First-principles data

Within DFT-r2SCAN, the (11-28) Sr2ZnGeSi2 surface (P63/mmc) is found to have a surface energy γ of 0.69 J m-2.
the (1-12) Ca3LaCr2Ti2O12 surface (P1) was studied in DFT-r2SCAN, where its surface energy γ equals 1.28 J m-2.
Within DFT-r2SCAN, the (021) Mg2Zn3Sn6 surface (Cmcm) is found to have a surface energy γ of 0.42 J m-2.
the (10-14) Ba4Bi2O9 surface (P63/mmc) was studied in DFT-r2SCAN (remark: perhaps lowered by a distortion), where its surface energy γ equals 0.58 J m-2.